First-principles data

According to RPBE, a Si dangling bond (backed by one Ge, one O and one Si) near the interface of HfO2/SiO2 on Si0.75Ge0.25(001) strained to Si (0.6 Å into the Si0.75Ge0.25 from interface 1, the upper (001) face of Si0.75Ge0.25 against SiO2, total charge 0, reaction: Si-H + HCl → Si-Cl + H2) (remark: one path at one site in one model; an end point may not be fully relaxed; not checked against measurements) has an energy of the initial state with respect to a lone neutral passivated site and a free HCl molecule of -0.09 eV, a transition state (TS) energy with the non-interacting neutral passivated defect and HCl gas molecule as the reference of 2.73 eV, a final-state energy relative to the isolated neutral passivated site and gas-phase HCl of 0.62 eV and a ΔE(∞), reactants and products each at infinite separation of 0.07 eV.